First-principles data

DFT (PBEsol) gives the band of the bend of OH bonded to Hf and Si (the lower in wavenumber of 2 such; one mode per cell) at the reacting site before the step Hf-O-H* + GaMe3 → Hf-O-GaMe2* + CH4 (earlier: HfCl4 binds at O-H and loses Cl as HCl, then H2O replaces the grafted group's Cl with OH, releasing HCl (three times)) on SiO2(101) (α-cristobalite, 4.9 single silanols/nm²) (supercell cross-section 1.6 nm²) (remark: not checked against measurements; less sure, as it couples to atoms that were held; rough, from few k-points) an absolute IR intensity A per cell (E ∥ surface, both directions summed) of 110 km/mol.
DFT (PBEsol) gives the band of the twist of NH2 bonded to two Hf (mixed with the wag of NH2 bonded to two Hf; 3 modes per cell) at the reacting site before the step N-H* + HfCl4 → N-HfCl3* + HCl on aminated monoclinic HfO2(001) with surface densities of 3.8 bridging NH2/nm² and 3.8 bridging OH/nm² (supercell cross-section 1.1 nm²) (remark: not checked against measurements) an IIR per cell (E ⊥ surface) of 3.5 km/mol.
DFT (PBEsol) predicts that the band of the O-H stretch of weakly hydrogen-bonded OH bonded to two Al (2 modes per cell) at the reacting site after the step O-H* + HfCl4 → O-HfCl3* + HCl on (0001)-oriented α-Al2O3 with a hydroxylated surface (15.3 bridging OH sites/nm²) (supercell cross-section 1.4 nm²) (remark: not checked against measurements; the product may have lower forms; rough, from few k-points) has an absolute IR intensity A per cell (E ∥ surface, both directions summed) of 310 km/mol.
r²SCAN+rVV10 predicts that the band of the bend of CH bonded to three Si (2 modes per cell) at the reacting site before the step Cl* + H* → HCl(g) (at neighbouring atoms of two dimers in one row (Si-Cl and C-H)) on otherwise uncovered (001) face of silicon in its 2×1 reconstruction (supercell cross-section 2.4 nm²) (remark: not checked against measurements) has an IIR per cell (E ⊥ surface) of 0.3 km/mol.
r²SCAN+rVV10 predicts that the band of the skeletal bend at N bonded to two C and two Mo (mixed with the rock of CH3 bonded to N; symmetric Mo-N stretch of N bonded to two C and two Mo; one mode per cell) at the reacting site before the step NMe2* → NMe* + CH3* (earlier: NMe2 is adsorbed alone) on uncovered (110) face of molybdenum (supercell cross-section 1.1 nm²) (remark: not checked against measurements) has an IIR per cell (E ⊥ surface) of 0.0 km/mol.
r²SCAN+rVV10 predicts that the band of the O-H stretch of OH bonded to Ga (one mode per cell) at the reacting site after the step O-Si(SiCl3)Cl2* + H2O → O-Si(SiCl3)Cl(OH)* + HCl (earlier: Si2Cl6 binds at O-H and loses Cl as HCl; SiCl3 = trichlorosilyl) on a-InGaZnO4 with 6.9 surface OH sites per nm² (supercell cross-section 1.2 nm²) (remark: not checked against measurements; one small patch, and a learned potential made the glass; the product may have lower forms) has an IIR per cell (E ⊥ surface) of 5.8 km/mol.
rev-vdW-DF2 predicts that the band of the twist of NH2 bonded to Hf and Si (mixed with the wag of NH2 bonded to Hf and Si; the higher in wavenumber of 2 such; one mode per cell) at the reacting site before the step N-HfCl(NH2)2* + NH3 → N-Hf(NH2)3* + HCl (earlier: HfCl4 binds at N-H and loses Cl as HCl, then NH3 replaces the grafted group's Cl with NH2, releasing HCl (twice)) on (0001) face of beta-Si3N4 carrying 6.0 NH2 sites and 6.0 NH sites per nm² (supercell cross-section 1.5 nm²) (remark: not checked against measurements) has an IIR per cell (E ⊥ surface) of 4.2 km/mol.
r²SCAN+rVV10 gives the band of the in-plane vibration of H bonded to three Rh (the higher in wavenumber of 2 such; one mode per cell) at the reacting site after the step H2O → OH* + H* (H2O dissociates at a bond to H) on uncovered (111) face of rhodium (supercell cross-section 1.0 nm²) (remark: not checked against measurements; the product may have lower forms) an IIR per cell (E ⊥ surface) of 0.0 km/mol.
DFT (PBEsol) predicts that the band of the symmetric Pt-C stretch of CH3 bonded to Pt (one mode per cell) at the reacting site after the step Pt(MeCp)Me3 → C9H15Pt* + H* (Pt(MeCp)Me3 dissociates at a C-H bond of the ring's methyl) on uncovered (0001) face of ruthenium (supercell cross-section 1.0 nm²) (remark: not checked against measurements; the product may have lower forms) has an IIR per cell (E ⊥ surface) of 10 km/mol.
rev-vdW-DF2 gives the band of the symmetric Si-C stretch of CH3 bonded to Si (mixed with the antisymmetric Al-N stretch of N bonded to three Al and Si; the lower in wavenumber of 2 such; one mode per cell) at the reacting site after the step SiMe3(NMe2) → SiMe3* + NMe2* on clean AlN(10-10) slab (supercell cross-section 0.9 nm²) (remark: not checked against measurements; the product may have lower forms) an IIR per cell (E ⊥ surface) of 7.7 km/mol.
r²SCAN+rVV10 predicts that the band of the scissor of CH2 bonded to C and Ir (2 modes per cell) at the reacting site after the step ZnEt* → Zn* + Et* (earlier: ZnEt2 dissociates at its bond to Et) on bare Ir(111) (1.0 nm² cell) (remark: not checked against measurements; noisy force constants; the product may have lower forms) has an IIR per cell (E ⊥ surface) of 2.1 km/mol.